compound	system	functional	remark	result
amorphous InGaZnO4 (cooled at 270 K/ps)	H atom (neighbours Zn at 1.63 Å (which has 3 O), Zn at 1.68 Å (4 O); nearest O at 2.56 and 2.79 Å) at an O vacancy holding one H (charge 0; as H on metal; the missing O was bonded to 2 In and 2 Zn; nearest metals Zn at 1.7 Å, Zn at 1.8 Å, Ga at 2.7 Å, In at 2.7 Å and Ga at 3.3 Å)	HSE06 on r2SCAN geometries	a learned potential made the glass; it may ionize in a larger cell; this form is never the stable one in HSE06	spin-up minus spin-down s-electron count in the atomic PAW sphere 0.002 electrons
a-InGaO (In:Ga = 1:2)	H atom (neighbours Ga at 1.58 Å (which has 3 O); nearest O at 2.69 and 2.90 Å) at an O vacancy holding one H (charge 0; as H on metal; the missing O was bonded to 1 In and 2 Ga; nearest metals Ga at 1.7 Å, In at 2.1 Å, Ga at 2.4 Å, In at 3.0 Å and Ga at 3.6 Å)	DFT-r2SCAN	a learned potential made the glass; it may ionize in a larger cell; this form is never the stable one in HSE06	spin-up minus spin-down s-electron count in the atomic PAW sphere 0.018 electrons
a-Ga$_2$O$_3$	Ga atom (neighbours O at 1.85, 1.85 and 1.89 Å; nearest metal Ga at 2.82 Å; 1.41 Å from the defect) with the most spin in its sphere at an O vacancy with one H 2.9 Å away (charge 0; as H on metal; the missing O was bonded to 3 Ga; the metals nearest to the vacant site are Ga at 1.4 Å, Ga at 1.8 Å, Ga at 2.6 Å, Ga at 3.4 Å and Ga at 3.5 Å)	LAK on r2SCAN geometries	a learned potential made the glass; this form is never the stable one in HSE06	spin-up minus spin-down s-electron count in the atomic PAW sphere 0.113 electrons; atomic p spin population (PAW sphere) 0.107 electrons; d-orbital spin population in the atom's PAW sphere 0.007 electrons
amorphous multicomponent oxide with In, Ga and Zn cations in a mole ratio of 1:2:1	Ga atom (neighbours O at 1.87, 1.88, 1.90 and 2.02 Å; nearest metal Zn at 2.83 Å; 1.85 Å from the defect) at an O vacancy with one H 3.7 Å away (charge 0; as H on metal; the missing O was bonded to 1 In and 2 Ga; the metals nearest to the vacant site are In at 1.7 Å, Ga at 1.8 Å, In at 2.7 Å, Ga at 2.8 Å and Ga at 3.2 Å)	DFT-r2SCAN	a learned potential made the glass; it may ionize in a larger cell; this form is never the stable one in HSE06	spin-up minus spin-down s-electron count in the atomic PAW sphere 0.044 electrons; atomic p spin population (PAW sphere) 0.041 electrons; d-orbital spin population in the atom's PAW sphere 0.012 electrons
amorphous multicomponent oxide with In, Ga and Zn cations in a mole ratio of 1:3:2	H atom (neighbours Ga at 1.58 Å (which has 4 O), Zn at 2.09 Å (4 O); nearest O at 2.66 and 2.70 Å) at an O vacancy with one H 3.6 Å away (charge 0; as H on metal; the missing O was bonded to 1 Ga and 3 Zn; the metals nearest to the vacant site are Zn at 1.4 Å, Ga at 1.8 Å, Ga at 3.2 Å, Zn at 3.4 Å and Ga at 3.6 Å)	DFT-r2SCAN	a learned potential made the glass; this form is never the stable one in HSE06	spin-up minus spin-down s-electron count in the atomic PAW sphere 0.000 electrons
a-GaZnO (Ga:Zn = 2:1)	Zn atom (neighbours O at 1.96, 1.98, 2.01 and 2.05 Å; nearest metal Ga at 2.71 Å; 6.53 Å from the defect) at an O vacancy holding one H (charge 0; as H on metal; the missing O was bonded to 2 Ga and 1 Zn; nearest metals Ga at 1.6 Å, Zn at 1.8 Å, Ga at 3.0 Å, Zn at 3.3 Å and Ga at 3.4 Å)	DFT-r2SCAN	a learned potential made the glass; this form is never the stable one in HSE06	spin-up minus spin-down s-electron count in the atomic PAW sphere 0.001 electrons; atomic p spin population (PAW sphere) 0.000 electrons; d-orbital spin population in the atom's PAW sphere 0.002 electrons
a-InZnO (In:Zn = 5:1)	O atom (neighbours In at 2.03 Å (which has 5 O), In at 2.08 Å (4 O), In at 2.16 Å (6 O); 3.38 Å from the defect) at an O vacancy holding one H (charge 0; as H on metal; the missing O was bonded to 3 In; nearest metals In at 2.1 Å, In at 2.1 Å, In at 2.2 Å, In at 3.1 Å and Zn at 3.5 Å)	LAK on r2SCAN geometries	a learned potential made the glass; the structure isn't a minimum in HSE06; it may ionize in a larger cell; this form is never the stable one in HSE06	spin-up minus spin-down s-electron count in the atomic PAW sphere 0.007 electrons; atomic p spin population (PAW sphere) 0.105 electrons